First-principles data

optB88-vdW//rev-vdW-DF2 run on RuCp2 adsorbed on Ru(10-15) precovered with 8.9 O per nm², 1.69 nm² cell (remark: the same calculation in rev-vdW-DF2 missed its lab check on clean surfaces; the layer rearranges into a higher form than its reference, and a lower one may exist; an adsorbate's ring lies on the surface, and has nearly left its metal; an adsorbed state may be short-lived; the layer has a lower arrangement that the search missed; the search may have missed a lower arrangement of the layer) finished: adsorption energy penalty vs. the clean surface (positive = weaker binding) = 1.11 eV
rev-vdW-DF2 run on (101) surface of α-cristobalite SiO2 with 4.9 Q³ silanols/nm², band of the O-H stretch of weakly hydrogen-bonded OH bonded to Si (the higher in wavenumber of 2 such; 2 modes per cell) at the reacting site before the step O-H* + Hf(MeCp)2Me(OMe) → O-Hf(MeCp)Me(OMe)* + MeCpH, 1.6 nm² cell (remark: not checked against measurements) finished: infrared band strength per cell for out-of-plane polarisation = 6.0 km/mol
RPBE//r2SCAN+rVV10 run on SH,H-co-terminated Ge(100)-(2×1), one SH and one H per dimer, with same-side placement of every SH in the row, etch step (*Ge)2(*GeH)Ge(SH) + HF(g) + HF(g) → (*Ge)2(*GeH)GeF + HF(g) + H2S(g) (HF replacing SH, with a second HF as the proton's relay), at a site where one Ge atom starts bonded to S at 2.26, Ge at 2.45, Ge at 2.46, Ge at 2.50 Å, 1.28 nm² cell (remark: r2SCAN+rVV10 missed its lab check on barriers) finished: forward activation barrier starting from the adsorbed reactant = 0.74 eV, Ea,overall (largest rise from any state to a later one, incl. desorption) = 0.74 eV
PBEsol on HSE06 geometries run on beta-Ga2O3, Fe–Ge complex (FeGa–GeGa), charge +1, spin 5/2, on the Ga site with 4 O at a mean 1.84 Å and the Ga site with 6 O at a mean 2.00 Å, about C1 symmetry, nucleus: O with 2 Ga at 1.84 to 1.95 Å and 1 Fe at 1.93 Å, 1.93 Å from the atom with the most spin finished: ¹⁷O isotropic hyperfine coupling constant = -13.6 MHz, anisotropic ¹⁷O hyperfine coupling constant b (A∥ = a + 2b) = -2.31 MHz, eQV_zz/h at the ¹⁷O nucleus = 3.82 MHz, spin density integrated over the atom's Voronoi cell = 0.201 electrons
PBEsol at r2SCAN's lattice run on HfO2 (space group Pca21), Ti on Hf's site next to interstitial H, charge +1, C1 symmetry, local vibrational mode: the 3rd highest of 3, a bend or wag of H across its bond to O finished: harmonic frequency ω = 869 cm-1
r2SCAN+rVV10 run on GeSe2 in the amorphous state, reaction Se-Se + CH3OH → Se-OCH3 + H-Se of one molecule with one Se-Se bond, at the bond with the lowest transition state found (remark: barely checked against measurements; a learned potential made the glass; probably about 0.2 eV too low, to judge by coupled cluster on molecules; a higher saddle may lie on the way) finished: activation energy Ea from the lowest-energy pre-reaction state at the bond = 1.69 eV
a collision-limit estimate on r2SCAN-D4//PBE0-D3(BJ) run on gas-phase reaction Mn(CF3)(CO)5 → Mn(CF3)(CO)4 + CO (remark: not checked against measurements) finished: log10(k∞,max/s⁻¹) at 200 °C = 0.6, log10(k∞,max/s⁻¹) at 300 °C = 3.7, log10(k∞,max/s⁻¹) at 400 °C = 5.8
HSE06-D3(BJ)//r2SCAN+rVV10 run on clean (110) surface of InP, reaction Ga(C2H5)3(g) → Ga(C2H5)2* + C2H5* (dissociative adsorption; Ga(C2H5)2 goes to the P atom and C2H5 to the In atom) at two bonded surface atoms (bare In and bare P), 1.47 nm² cell (remark: r2SCAN+rVV10 missed its lab check on barriers; a higher saddle may lie on the way) finished: E(TS) − E(adsorbed reactants) = 0.41 eV, transition-state energy relative to the separated reactants = -1.28 eV, reverse activation energy = 0.43 eV
DFT-r2SCAN run on a-In-Zn-O (cation ratio In:Zn = 5:1), Zn atom (bonded to 4 O; 2.93 Å from the defect) at interstitial H (charge -1; as H on metal; nearest metals In at 1.8 Å, Zn at 1.9 Å, In at 2.8 Å, Zn at 2.9 Å and In at 2.9 Å) (remark: such values missed their lab check; a learned potential made the glass; usually not the lowest form at this charge; the sign means little, as η is near 1) finished: ⁶⁷Zn quadrupole coupling C_Q (eQV_zz/h) = 22.6 MHz, asymmetry ηQ of the quadrupole coupling tensor = 0.97
DFT-r2SCAN run on zinc-blende ZnTe, Cl–H complex (Cl_Te–H_i), charge 0, C2v symmetry, local vibrational mode: the 2nd highest of 4, a bend or wag of H across its bonds to Zn and Zn finished: harmonic frequency ω = 701 cm-1, harmonic mode frequency ω (64-site supercell, Brillouin zone sampled at one point) = 728 cm-1, harmonic frequency with the defect's H replaced by D = 502 cm-1, ν̃_harm (³⁵Cl → ³⁷Cl at the defect's Cl) = 701 cm-1
DFT-HSE06 run on hydrogen interstitial (H_i) in the vicinity of the Si(001)–SiO2 interface (structural model 2), 1.3 Å into the Si from interface 1, bonded to 2 Si at charge +1, bonded to 1 Si at charge -1 (remark: one site in one model; this method missed its lab check) finished: +1/0 trap level above the silicon valence band edge = 0.56 eV, trap level depth Ec − Et for the +1/0 transition, relative to Ec of silicon = 0.57 eV, trap energy ET − EV for the +1/0 transition, with respect to the a-SiO2 valence band = 4.32 eV, CTL (+1/0) depth below the a-SiO2 CBM = 3.15 eV, 0/-1 trap level above the silicon valence band edge = 0.89 eV, trap level depth Ec − Et for the 0/-1 transition, relative to Ec of silicon = 0.24 eV
DFT-r2SCAN run on a-In–Ga–Zn–O with cation ratio In:Ga:Zn = 1:4:1, In atom (with a share of the trapped electrons; neighbours O at 2.15, 2.16, 2.23 and 2.32 Å; nearest metal Ga at 2.97 Å; 1.83 Å from the defect) at an O vacancy (charge 0; the missing O was bonded to 1 In and 2 Ga; nearest metals Ga at 1.8 Å, In at 1.8 Å, Ga at 2.6 Å, Ga at 3.3 Å and Ga at 3.3 Å) (remark: such values missed their lab check, which had only other elements; a learned potential made the glass) finished: ¹¹⁵In NQCC (C_Q) = -93 MHz, asymmetry ηQ of the quadrupole coupling tensor = 0.44
harmonic transition-state theory on RPBE//rev-vdW-DF2 run on reaction Ir(MeCp)(chd)* + O* → Ir(MeCp)* + cyclo[CH(O)CHCH2CH2CHCH]* on Ir(111) precovered with 5.0 O per nm², 1.61 nm² cell, chd: 1,3-cyclohexadiene (remark: the path may rise further; only an estimate, as no saddle converged; may be too fast, as any rise to the separated fragments isn't counted) finished: common logarithm of the rate constant of the forward reaction in s⁻¹ per site, at 200 °C and unit coverages = 9.4, common logarithm of the rate constant of the forward reaction in s⁻¹ per site, at 300 °C and unit coverages = 10.1, common logarithm of the rate constant of the forward reaction in s⁻¹ per site, at 400 °C and unit coverages = 10.5
transition-state theory on RPBE with r2SCAN+rVV10's prefactor run on single Ti atom adsorbed at an A-type, square-microfaceted step of Al(111) (remark: the same calculation in r2SCAN+rVV10 missed its lab check on barriers; the adatom is metastable, as it's lower once it enters or rearranges the surface) finished: k_hop,down per path (T = 25 °C) = 0.0077 s⁻¹, k_hop,down per path (T = 100 °C) = 7.0 s⁻¹, k_hop,down per path (T = 250 °C) = 16000 s⁻¹, k_hop,down per path (T = 400 °C) = 1.2e+06 s⁻¹
HISS run on 4H-SiC, Fe-for-Si substitution (FeSi), on the hexagonal site of Si, net spin 5 μB at charge -1 and 4 μB at charge -2 (remark: this method missed its lab check) finished: (−/2−) thermodynamic transition level above the valence band edge = 2.95 eV, (−/2−) thermodynamic transition level below the conduction band edge = 0.73 eV
LAK on r2SCAN geometries run on a-Ga-Zn-O (cation ratio Ga:Zn = 1:1), O atom (of a hydroxyl; neighbours Ga at 1.93 Å (which has 5 O), Zn at 2.02 Å (5 O), Zn at 2.14 Å (4 O); H at 0.983 Å; 0.98 Å from the defect) at interstitial H (charge +1; as a hydroxyl; nearest metals Zn at 2.3 Å, Ga at 2.6 Å, Ga at 2.6 Å, Zn at 2.6 Å and Zn at 2.7 Å) (remark: such values missed their lab check; a learned potential made the glass) finished: ¹⁷O quadrupole coupling C_Q (eQV_zz/h) = -5.67 MHz, asymmetry ηQ of the quadrupole coupling tensor = 0.42
PBEsol on r2SCAN+rVV10 geometries run on perovskite CaTiO3 with 2 Ba for Ca and 2 Hf for Ti in 8 formula units, one quasi-random cell, stress-free, space group Cc, pseudocubic axes a ≤ b ≤ c (remark: not checked against measurements) finished: a-axis Born effective charge averaged over the Ba atoms = 2.73 e, avg. Ba Born effective charge (BEC, bb component) = 2.73 e, mean cc component of the Born effective charge tensor of Ba = 2.77 e, a-axis Born effective charge averaged over the Ca atoms = 2.51 e, avg. Ca Born effective charge (BEC, bb component) = 2.51 e, mean cc component of the Born effective charge tensor of Ca = 2.55 e
LAK on r2SCAN geometries run on a-In-Zn-O (cation ratio In:Zn = 1:3), O atom (bonded to 4 Zn; 2.52 Å from the defect) at interstitial H (charge -1; as a hydroxyl; nearest metals Zn at 2.2 Å, Zn at 2.4 Å, Zn at 2.5 Å, Zn at 2.5 Å and Zn at 2.6 Å) (remark: such values missed their lab check; a learned potential made the glass; it may ionize in a larger cell; metals trap two of the electrons, and in HSE06 such forms are almost never as stable as charge +1) finished: ¹⁷O quadrupole coupling C_Q (eQV_zz/h) = 3.10 MHz
HISS run on an O vacancy near the interface of Al2O3 on In-terminated InAs(001), 3.2 Å into the amorphous Al2O3 from interface 2, the lower cation-terminated (001) face of InAs against Al2O3, at a site bonded to 3 Al (remark: one site in one model; one charge is only metastable; a nearby site is lower; a lower state of another sort isn't counted; the same calculation in HSE06 missed its lab check) finished: Fermi level position above the InAs VBM where the stable charge state changes between +1 and 0 = 1.02 eV
r2SCAN+rVV10 on r2SCAN geometries run on extra iridium atom in organosilicate glass (SiCOH) in which every Si bears one methyl group, charge +1, Fermi level at mid-gap, mean over cells' lowest sites (remark: not checked against measurements; the glass is a bond-switching model) finished: dissolution energy relative to bulk Ir = 4.60 eV, insertion energy relative to an isolated Ir atom = -2.97 eV
DFT-PBEsol run on W (space group Im-3m, #229), Sb_W at a ⟨100⟩-type edge dislocation, Burgers vector ⟨100⟩, line along ⟨011⟩, glide plane (011), one defect per 8.9 Å of line finished: shortest interatomic distance to Sb at the core = 2.64 angstrom, q_Löwdin(Sb) at the dislocation core = -0.03 e, core-centre distance of the minimum-energy site = 1.5 angstrom, excess Voronoi cell volume at its preferred segregation site in the solute-free core = 24.5 %
LAK ΔSCF on r2SCAN geometries run on W(110)/m-HfO2(010)/W(110) stack with 5.6 extra O atoms per nm², O atom (bonded to 3 Hf at 2.04 to 2.09 Å; 3.0 Å from the defect's centre; 4.4 Å into the monoclinic HfO2(010) from the electrode's outer plane) at Si on Hf's site (2.0 Å into the monoclinic HfO2(010) from the electrode's outer plane) in a stack (remark: atoms' shifts narrowly missed their lab check; one small model of the interface; includes a wider rearrangement of the stack; the oxide's binding energies are probably too high) finished: O 1s CEBE (zero at EF, scale calibrated to one measured line) = 530.72 eV
binary-encounter-Bethe (BEB) theory on Hartree-Fock orbitals with an ωB97M-V threshold run on gaseous InMe2Cl, name: chlorodimethylindium (remark: this method missed its lab check) finished: total electron-impact ionization cross section at the peak = 13.1 Å²
DD-r2SCAN run on hexagonal GaN, As–Li complex (As_N–Li_i), in its lowest form at each charge (remark: the pair may not be bound; not checked against measurements) finished: trace of the relaxation volume tensor for q = +2, EF at the VBM = 22.0 Å3, relaxation volume (charge state +2, electron reservoir at the CBM) = 34.0 Å3, rate of change of the formation energy with equibiaxial tensile strain in (001), charge +2, Fermi level at the top of the valence band = -463 meV/%, dE_f/dε for uniaxial stress ∥ [100] (ε > 0 in tension, q = +2, EF = E_VBM, min. over orientations) = -179 meV/%, max. dE_f/dε over orientations (uniaxial stress ∥ [100], tensile ε > 0, q = +2, EF = E_VBM) = -144 meV/%
DFT-r2SCAN run on a-In-Zn-O (cation ratio In:Zn = 1:5), Zn atom (bonded to 4 O; 3.32 Å from the defect) at interstitial H (charge -1; as H on metal; nearest metals Zn at 1.6 Å, Zn at 1.7 Å, Zn at 2.4 Å, Zn at 2.5 Å and In at 3.1 Å) (remark: not checked against measurements; a learned potential made the glass; usually not the lowest form at this charge; without the cell's charged background, about 0.2 eV higher per unit of positive charge; with the core hole its sign may differ) finished: Zn 1s binding energy shift in the initial-state approximation, relative to the Zn mean in the pristine film = -0.29 eV, Zn 1s binding energy shift in the initial-state approximation, relative to the same atom without the defect = -0.39 eV
PBE0-D3(BJ)//ωB97X-D3(BJ) run on the gas-phase ligand exchange MoF5 + TiCl4 → MoClF4 + TiCl3F (remark: not checked against measurements) finished: ΔH_rxn at 298 K = -27.7 kJ/mol
HSE06 on r2SCAN geometries run on a-InGaZnO4 (low density, 4.75 g/cc), O vacancy (charge +1) (remark: not checked against measurements; a learned potential made the glass; such forms are almost never the stable ones; some sites may ionize in a larger cell) finished: total In, Ga and H hyperfine broadening of the ESR signal (1σ), average of 33 sites = 302.5 mT, lowest root-mean-square width of the overall ESR hyperfine envelope from In, Ga and H nuclei among 33 sites = 53.1 mT, highest root-mean-square width of the overall ESR hyperfine envelope from In, Ga and H nuclei among 33 sites = 738.4 mT, 1σ dispersion across 33 sites of the root-mean-square width of the complete electron paramagnetic resonance spectrum from In, Ga and H hyperfine couplings = 183.8 mT
ωB97M-V//ωB97X-D3(BJ) run on the gas-phase dissociative ionization e⁻ + BMe2Ph → BMePh⁺ + CH3 + 2 e⁻ (remark: not checked against measurements) finished: thermodynamic energy threshold E_thr at 0 K = 10.10 eV
DFT-r2SCAN run on Si (space group Fd-3m), ordered alloy with S on 1 of 16 Si sites, neutral Si15S cell of symmetry R3m, in tension along [111], other stresses relaxed (remark: the cell distorts with no load, and only one orientation of that was followed; a metastable form, as the cell has a lower one with no load) finished: ε_trans along [1-10] at ε_axial = +1% = -0.2 %, ε_trans along [1-10] at ε_axial = +2.5% = -0.5 %, ε_trans along [1-10] at ε_axial = +5% = -0.9 %, ε_trans along [1-10] at ε_axial = +7.5% = -1.3 %, ε_trans along [1-10] at ε_axial = +10% = -1.6 %, ε_trans along [1-10] at ε_axial = +12.5% = -1.8 %
TASK on r2SCAN geometries run on Li-doped ZnSe (F-43m, 6.25% of Zn sites substituted, 1.4×10²¹ cm⁻³), periodic array of neutral dopants, at the undoped r2SCAN lattice, no spin-orbit coupling (remark: the same calculation in HSE06 missed its lab check) finished: Burstein–Moss shift ΔEBM (undoped host, rigid bands, same hole concentration) = 0.425 eV, m_opt (pristine host, rigid-band model, equal hole density) = 0.716 m₀, ħω_p (unscreened, undoped host in the RBA, equal hole density) = 1.63 eV
DFT-PBEsol run on Cu (space group Fm-3m, #225), gallium as a solute on the (111) face, unreconstructed, with the B step (close-packed, with a triangular microfacet), on the vicinal (332) surface with terraces 11.7 Å wide, one Ga per 7.6 Å of step, with Ga attached to the step as an adatom finished: height h above the ideal (unrelaxed) step edge = -0.11 angstrom, Δx from the unrelaxed step edge (+x towards the lower terrace) = 2.09 angstrom, nearest Ga–Cu separation = 2.46 angstrom
r2SCAN+rVV10 on rev-vdW-DF2 geometries run on bare NiAl(110), ordered monolayer of the phosphonic acid C18H39O3P (R-PO(OH)2 → RPO3* + H2, R = octadecyl), 3.46 molecules per nm², 2 per cell (remark: not checked against measurements; the molecules pull a cation off the surface, and may etch it) finished: energy change per molecule on reaction of the gas with the uncoated surface (negative if energy is released) = -4.33 eV